{"compound": "Sr₂AlGeAs", "space_group": "P2₁/m", "method": "optB86b-vdW", "remark": "doubtful: it includes the strain energy of another functional's geometry", "ΔHf [eV per atom]": -0.74}
{"compound": "Mg₉In₂Al", "space_group": "P4/mmm", "system": "Ca dopant on a Mg site (Ca_Mg) (site 1 of 4), 1 of 36 replaced", "method": "HSE12", "density of states within about 0.4 eV of the Fermi energy [states/eV per atom]": 0.343}
{"compound": "Ba4Ta2O9", "space_group": "P63/m", "system": "Sc substituting for Ta, 1 in 4", "method": "r2SCAN", "unit-cell parameter a [Å]": 6.105, "lattice constant c [Å]": 16.61, "average distance from the impurity site to the 3 nearest atoms [Å]": 2.028, "lattice volume change on a per-atom basis [%]": 0.807}
{"compound": "Cu₂SnS₃(010)", "space_group": "Fdd2", "system": "5.7 Å thick", "method": "PBEsol", "work function φ [eV]": 5.04}
{"compound": "pyrite-type IrO₂", "method": "LDA", "remark": "doubtful: the average over energy may be far from the value at the Fermi level itself, and can even change the other way", "density of states within about 0.4 eV of the Fermi energy [states/eV per atom]": 0.621}
{"compound": "La₂PdCu₃", "space_group": "Fmmm", "system": "neutral Pd-on-La antisite defect (Pd_La) (next to 8 Cu and 4 Pd), periodic cell with 36 atoms", "method": "HSE06", "density of states within about 0.4 eV of the Fermi energy [states/eV per atom]": 0.471}
{"compound": "ScAg₂Sb", "space_group": "P4/mmm", "system": "Nb dopant on a Sc site (Nb_Sc), 1 of 8 replaced", "method": "r2SCAN", "unit-cell parameter a [Å]": 4.101, "lattice constant c [Å]": 4.758, "average distance from the impurity site to the 12 nearest atoms [Å]": 3.040, "lattice volume change on a per-atom basis [%]": -1.255}
{"compound": "ZrBr₂(10-11)", "space_group": "R-3", "system": "14.5 Å thick", "method": "HSE06", "remark": "doubtful: the cells may differ in a second way, such as a distortion that only some of them made, so their differences needn't come from the stated change", "calculated energy gap [eV]": 0.72}
{"compound": "IrWO₅", "space_group": "Amm2", "system": "neutral Ir vacancy defect (v_Ir), periodic cell with 28 atoms", "method": "mBEEF", "density of states within about 0.4 eV of the Fermi energy [states/eV per atom]": 0.258}
{"compound": "CuAlSe₂", "space_group": "P4₂/m", "system": "Cd dopant on a Cu site (Cd_Cu), 1 of 8 replaced", "method": "HSE06", "unit-cell parameter a [Å]": 6.184, "lattice constant c [Å]": 6.183, "average distance from the impurity site to the 2 nearest atoms [Å]": 2.792, "lattice volume change on a per-atom basis [%]": 2.715}
{"compound": "AuCuSn₃(110)", "space_group": "P-1", "system": "7.6 Å thick", "method": "vdW-DF-cx", "work function φ [eV]": 4.24}
{"compound": "Ga₅Al₃As₂Sb₆", "space_group": "Pm", "system": "C dopant on an As site (C_As) (next to 2 Al and 2 Ga), 1 of 4 replaced", "method": "r²SCAN+D3(BJ)", "remark": "doubtful: it includes the strain energy of another functional's geometry", "substitutional energy [eV]": 2.66}